DFT results

| compound | case | theory | remark | result |
|---|---|---|---|---|
| amorphous SiO₂ with 4.1 OH per 100 Å² of surface | reaction O-H* + benzaldehyde → O-(benzaldehyde·H)*, 1.45 nm² cell | ωB97M-V//r2SCAN+rVV10 | r2SCAN+rVV10 missed its lab check on barriers; one patch of a glass that a learned potential made; the slab has a lower form | barrier height measured from the adsorbed state 1.54 eV; transition-state level, with the zero of energy at the separated reactants 0.23 eV |
| amorphous InGaZnO4 of low density (4.75 g/cm³) | In atom (bonded to 6 O at 2.12 to 2.45 Å), defect-free, quenched sample 8 | r2SCAN with semicore states | such values missed their lab check, which had only other elements; a learned potential made the glass | C_Q(¹¹⁵In) -109 MHz |